Calculated properties

At the DFT-r2SCAN level, Cu1 Mg3 Pt2 in No. 65 shows an electronic density of states near the Fermi level (within about 0.2 eV) of 0.320 states/eV per atom.
According to PBEsol+SOC, Au3 Mg1 Ti2 in No. 123 has an electronic density of states near the Fermi level (within about 0.2 eV) of 0.892 states/eV per atom, a largest atomic spin magnetic moment of 0.559 μ_B and a largest orbital moment magnitude on any atom of 0.011 μ_B.
At the DFT-r2SCAN level, B2 Ir2 La1 N1 in No. 139 (-0.8% [001] uniaxial strain) shows an electronic density of states near the Fermi level (within about 0.2 eV) of 0.152 states/eV per atom, a strain-induced change in total energy of 0.585 meV atom⁻¹ and a stress along the uniaxial loading direction (positive for tension) of -1.771 GPa.
At the DFT-PBEsol level, Cd1 Hf1 in No. 129 (fixed HfAg cell) shows an electronic density of states near the Fermi level (within about 0.2 eV) of 0.723 states/eV per atom and a mean magnitude of the group velocity on the Fermi surface of 3.792 10⁵ m/s.
At the DFT (LDA) level, 1T-VTe2 in No. 164 (strained +4.5% in shear between [1-100] and [11-20]) shows an electronic density of states near the Fermi level (within about 0.2 eV) of 0.876 states/eV per atom, a mean magnitude of the group velocity on the Fermi surface of 2.451 10⁵ m/s, a spin polarization around the Fermi energy of 13.04 % and a largest atomic spin magnetic moment of 0.735 μ_B.
At the PBEsol+SOC level, Ba1 Si1 Zn3 in No. 160 (fixed BaAu3Si cell) (remark: doubtful) shows an electronic density of states near the Fermi level (within about 0.2 eV) of 0.573 states/eV per atom.
At the SCAN level, C5 Sn3 in No. 215 shows an electronic density of states near the Fermi level (within about 0.2 eV) of 0.170 states/eV per atom.
At the DFT-HSE06 level, C1 Ca1 Ge1 in No. 129 shows an electronic density of states near the Fermi level (within about 0.2 eV) of 0.161 states/eV per atom.